DFT results

Crystal	Case	Functional	Remark	NQCC C_Q for Ga-71 [MHz]
amorphous InGaZnO4 (cooled at 270 K/ps)	Ga atom (bonded to 5 O; to 4 O without the defect; 3.69 Å from the defect) at an O vacancy holding two H (charge 0; as two H on metals; the missing O was bonded to 1 In, 1 Ga and 2 Zn; nearest metals Ga at 1.9 Å, Zn at 2.1 Å, Zn at 3.1 Å, In at 3.3 Å and In at 3.4 Å)	HSE06 on r2SCAN geometries	such values missed their lab check; a learned potential made the glass; includes a lasting rearrangement of the glass	11.6